DFT results

Y3PdAl3Si2 (P-62m) | r2SCAN | interband ε_2 at 0.5 eV: 42 | interband ε_2 at 0.75 eV: 14 | interband ε_2 at 1 eV: 15 | interband ε_2 at 1.25 eV: 20 | interband ε_2 at 1.5 eV: 23 | interband ε_2 at 2 eV: 24